DFT results

hydroxylated (0001) surface of α-Al2O3 at a bridging OH coverage of 15.3 nm⁻², band of the O-C stretch of CH3 bonded to O (the lower in wavenumber of 2 such; 2 modes per cell) at the reacting site after the step O-H* + Hf(OMe)4 → O-Hf(OMe)3* + MeOH, in-plane cell area of 1.4 nm² | rev-vdW-DF2 (remark: not checked against measurements; the product may have lower forms) | per-cell infrared absorption intensity for light polarized normal to the surface 58 km/mol
otherwise adsorbate-free Ge(001)-2×1 at +1.5% in-plane strain, reaction Cl* + H* → HCl(g) (recombinative desorption) at neighbouring atoms of two dimers in one row (Ge-Cl and Ge-H), A = 2.64 nm² per surface cell | rev-vdW-DF2//r²SCAN+rVV10 (remark: r2SCAN+rVV10 missed its lab check on barriers) | activation energy barrier (Ea) 1.20 eV | reverse activation energy from the adsorbed products 0.04 eV | overall barrier height, largest energy difference between any state and a later, higher one, counting desorption 1.48 eV
freestanding Ga2O3 membrane with (001) faces and 6 cation layers, taken from the β polymorph (C2/m), planes indexed in a 12.2 × 3.0 × 5.8 Å lattice, (2×1) surface mesh, loading of 4 HF/37 Å² on each face | r²SCAN+rVV10 (remark: not checked against measurements) | tensile (+) or compressive (−) surface stress along the cell's 6.08 Å axis -0.30 N/m | surface stress τ transverse to the 6.08 Å unit-cell edge (τ > 0 tensile) 0.27 N/m | abs. shear surface stress (along the 6.08 Å cell axis) 0.05 N/m
wurtzite ZnO (space group P63mc), substitutional N on the O site, charge +2, spin 1/2, about Cs symmetry, nucleus: O with 1 N at 1.36 Å and 1 Zn at 2.00 Å, 1.36 Å from the atom with the most spin | DFT-HSE06 (remark: this charge is never the stable one) | integrated p spin density inside the atomic PAW sphere 0.290 electrons
amorphous SiO2 with 4.1×10¹⁴ OH/cm², reaction O-H* + HfCl4 → O-HfCl3* + HCl at a full inhibitor layer of butylphosphonic acid (bound by BuPO3H2 + OH* → PC4H10O3* + H2O; 3.4 per nm²), A = 1.45 nm² per cell | r²SCAN+rVV10 (remark: not checked against measurements; one patch of a glass that a learned potential made; the separated products may be too high; the slab has a lower form) | energy of the separated products relative to the separated reactants -0.07 eV
the gas-phase reaction [In(OSiMe3)3]2 → 2 In(OSiMe3)3 | ωB97M(2)//PBE0-D3(BJ) (remark: not checked against measurements) | ΔH_298K of dissociation 259.5 kJ/mol
P-doped amorphous SiO2 (PSG) with eight Si atoms for every P atom (simulation cell Si32P4O74), reaction P-O + HF → P-F + H-O of one molecule with one P-O bond, single site picked for low TS energy, d(P–O) = 1.58 Å, attacked P coordination 4 O, leaving O coordination 1 P + 1 Si, ∠P–O–Si = 137° | r²SCAN+rVV10 (remark: this method missed its lab check on reaction energies; the glass is a bond-switching model) | free energy change of the reaction at 25 °C with every gaseous species at 1 bar -0.18 eV | free energy change of the reaction at 400 °C with every gaseous species at 1 bar 0.39 eV | free energy change of the reaction at 900 °C with every gaseous species at 1 bar 1.12 eV
Mn diffusion along the coincidence interface of Cu(111) with β-Si3N4(0001), 9:1 surface unit cells, twist angle 0°, in-plane strain in Si3N4 of -0.3% and -0.3% | DFT-PBEsol (remark: the same calculation in r2SCAN missed its lab check; an idealized interface) | migration energy of the Mn–vacancy pair on Cu sites along [-101] 1.18 eV | migration energy of the Mn–vacancy pair on Cu sites along [1-21] 1.18 eV | migration energy of the Mn interstitial or interstitialcy along [-101] 1.93 eV | migration energy of the Mn interstitial or interstitialcy along [1-21] 1.93 eV